formula, space group, case, measured, theory, remark, result
antiperovskite Sc3InC, -, -, -, r²SCAN, -, "near-Fermi-level density of states (DOS, window half-width ≈ 0.4 eV) 0.213 states/eV per atom; max. Γ phonon freq. (computed cell) 541.3 cm^-1"
tetragonal C3 Nb2 Ta1, I4/mmm, "(001) face, thickness t = 13.4 Å", -, LDA, -, theoretical band gap 0.00 eV
tetragonal O2 Ru1, P42/mnm, -, "a = 4.51, c = 3.11 Å (tetragonal)", PBEsol, -, unit-cell edge length a 4.466 Å; c lattice constant 3.094 Å
sulvanite-type Cu3TaSe4, P-43m, "neutral Ta vacancy, 32-atom cell, from the pure elements", -, SevenNet-l3i5 (machine-learned potential), -, ΔEf 4.79 eV
orthorhombic Ge2 Ni1 Pd1, Pmn21, "(100) face, thickness t = 7.1 Å", -, PBE, -, mean NN distance 2.393 Å; vertical distance between the film's topmost and bottommost nuclei 5.180 Å; smallest interatomic separation 2.312 Å
hexagonal Si1 Ta1, P63/mmc, -, -, PET-OMat-S (machine-learned potential), -, formation energy per atom 0.25 eV atom⁻¹
trigonal Ga8 S3 Se5, P3m1, "neutral point defect Se_S (site 1 of 3), 48-atom supercell, referenced to the pure elements", -, MACE-MPA-0+D3(BJ) (machine-learned potential), -, ΔEf 0.18 eV
trigonal Cu1 S2 Sc1, P3m1, "(11-20) face, thickness t = 9.3 Å", -, LAK, doubtful: it includes the strain energy of another functional's geometry, surface energy σ 0.71 J/m²
tetragonal Cu1 O2 Sn1, P4mm, -, -, revPBE+D3(BJ), -, "near-Fermi-level density of states (DOS, window half-width ≈ 0.2 eV) 0.421 states/eV per atom"
ThOSe, P4/nmm, "(100) surface, 8.0 Å film", -, PBEsol, -, electron affinity (EA) 2.89 eV
CdI2-type NiO2, -, "two-dimensional structure, number of layers: 3", -, LDA, -, electron affinity (EA) 7.43 eV
orthorhombic Pt2 Si2 Th1, Immm, "point defect Fe_Pt, 10% Fe-doped, under -1.2% (100) epitaxial strain", -, PBEsol, -, "unit-cell edge length a 4.165 Å; length of lattice vector b 4.223 Å; c lattice constant 9.787 Å; ⟨dNN⟩ (dopant site, 4-fold coordination) 2.364 Å; change in cell volume per atom -1.001 %"
trigonal Mo3 Se4 Te4 W1, P3m1, "point defect Bi_Te (site 1 of 4), substitution level 1/12", -, HSE06, -, theoretical largest eigenvalue gap in the neighborhood of the Fermi level 0.428 eV; theoretical HOMO-LUMO gap 0.000 eV
orthorhombic Nb1 O4 Ti1, Cmmm, -, -, SevenNet-0 (machine-learned potential), -, average volume per atom 11.5 A^3/atom
wurtzite GaP, P63mc, "(10-10) surface, 13.3 Å film", GaP (F-43m): ionisation energy = 6.05 eV, HSE06@PBE, -, IP 5.63 eV
Sn4GeSeTe4, Cm, "neutral Ge-on-Sn antisite (site 4 of 4), 30-atom cell", -, RPBE, -, theoretical HOMO-LUMO gap 0.171 eV